Computed values

* Si(001)-2x1:Br, neutral Te atom on Si's site, A = 2.36 nm² per surface cell: r²SCAN+rVV10 (remark: this method missed its lab check) segregation energy from the ninth atomic layer to the top atomic layer, with that site's Br gone to the gas as ½ Br2 (negative if favourable) -0.41 eV